{"formula": "solid Mo(C11H19N2)2(NtBu)O (C11H19N2 has SMILES CC(C)(C)c1cc(C(C)(C)C)[n-]n1)", "case": "molecular crystal, space group P-1, 2 formula units per primitive cell", "xc": "rev-vdW-DF2", "mean Mo-O bond length [Å]": 1.720, "mean Mo-N bond length [Å]": 2.109, "shortest intermolecular C-H contact [Å]": 2.65, "shortest intermolecular N-H contact [Å]": 2.55, "shortest intermolecular H-H contact [Å]": 2.17}